DFT results

KLi2As (space group R-3m, No. 166), point defect Se_As, 1 out of 16 | DFT (r2SCAN) (remark: doubtful) | substitution energy -0.53 eV